PBEsol run on Zr2MgAl [Pmmm], on the lattice of Zr2ZnAl finished: electron-phonon coupling constant λ = 0.451, electrons' mean free path at 300 K = 4.952 nm